Simulation summary

CH3F adsorbed on Ni/Si-terminated NiSi(010) (axes b < a < c) was studied in optB88-vdW//rev-vdW-DF2 (remark: the same calculation in rev-vdW-DF2 missed its lab check), where its adsorption energy (negative if bound) equals -0.25 eV and its formation energy (against CH4(g), HF(g) and H2(g)) equals 0.82 eV.
SiH4 on a fluorinated rutile SnO2(110) slab with 4.7 terminal and 4.7 bridging F per square nanometre (non-dissociative adsorption, θ = 0.78 nm⁻²) was studied in r2SCAN+rVV10 (remark: not checked against measurements; depends on the slab's thickness; at best metastable, as a reacted form is lower in r2SCAN+rVV10), where its adsorption energy (negative if bound) equals -0.22 eV.
MeOH adsorbed on Si(100)-(2×1), with one H on each dimer atom (coverage 0.85 per nm², intact) was studied in RPA@PBEsol//r2SCAN+rVV10 (remark: not checked against measurements), where its adsorption energy (negative if bound) equals -0.20 eV.
HNEtMe adsorbed on amorphous HfO2 with 6.7 OH per nm² (non-dissociative adsorption, θ = 0.84 nm⁻²) was studied in ωB97M-V//r2SCAN+rVV10 (remark: not checked against measurements; one small patch, and a learned potential made the glass), where its adsorption energy (negative if bound) equals -1.48 eV.
CO2 adsorbed on the CO-precovered (8.5 nm⁻²), Al/Ni-terminated NiAl(110) surface (simulation cell of 0.94 nm² in the surface plane) was studied in RPBE//rev-vdW-DF2 (remark: the same calculation in rev-vdW-DF2 missed its lab check on clean surfaces), where its adsorption energy (negative if bound) equals 0.14 eV.
MeSO3H adsorbed on TiN(111), with a full layer of NH in the places of the next N (non-dissociative adsorption, θ = 1.08 nm⁻²) was studied in vdW-DF2 (remark: not checked against measurements; an idealized termination; at best metastable, as a reacted form is lower in r2SCAN+rVV10), where its adsorption energy (negative if bound) equals -0.53 eV.
Within rev-vdW-DF2//r2SCAN+rVV10, SbI3 adsorbed on α-cristobalite SiO2(101) with 4.9 single silanols per nm² (coverage 0.61 per nm², intact) (remark: the same calculation in r2SCAN+rVV10 missed its lab check) is found to have an adsorption energy (negative if bound) of -0.67 eV.
Hf(OEt)4 adsorbed on bare Cu2O(111) (non-dissociative adsorption, θ = 0.81 nm⁻²) was studied in HSE06-D3//r2SCAN+rVV10 (remark: not checked against measurements; counts from the monomer, though the vapour can be largely dimers), where its adsorption energy (negative if bound) equals -4.15 eV.